| formula | symmetry | system | method | remark | result |
|---|---|---|---|---|---|
| manganese disulfide | - | two-dimensional (2D) nanosheet | MS-B86bl | - | largest spin moment on one atom 3.032 μB |
| ZnIn2MnO6 | R3, rhombohedral | - | AK13 | - | largest spin moment on one atom 3.001 μB |
| GaAl2Te3 | C2/m, monoclinic | Cd at the Al position (CdAl) (next to 1 Al and 3 Te), on 1 of 12 sublattice sites | HISS | - | largest spin moment on one atom 0.210 μB |
| PrSF | P4/nmm, tetragonal | - | r2SCAN+SOC | - | largest spin moment on one atom 1.856 μB; largest orbital moment on one atom, in size 0.429 μB |
| Sr3CaIrO6 | R-3c, rhombohedral | - | hybrid DFT (HSE06) | - | largest spin moment on one atom 0.701 μB |
| ordered K1.5Na0.5FeO4 | P-3m1, trigonal | - | MVS | - | largest spin moment on one atom 1.572 μB |
| InMnI3 | - | (110)-oriented slab, ~8 Å thick, indexed on the ordered crystal's axes, outermost I replaced by Br | hybrid DFT (HSE06) | doubtful: the result may have an error that comes from the set-up or the analysis | largest spin moment on one atom 4.448 μB |
| Ca2CuF8(100) surface | C2/m, monoclinic | 13.3-Å-thick slab | PBEsol+D3(BJ) | - | largest spin moment on one atom 0.546 μB |